First-principles data

Formula	Method	Remark	Thermodynamic threshold (T = 0 K) [eV]
gas-phase dissociative ionization e⁻ + In(OMe)3 → In(OMe)2 + OCH3⁺ (rearranged) + 2 e⁻	B2GP-PLYP-D3(BJ)//ωB97X-D3(BJ)	not checked against measurements	10.00
S⁻ + AsS⁺ ion-pair channel of gas-phase AsS₂ under electron impact	ωB97M-V//ωB97X-D3(BJ)	not checked against measurements	8.24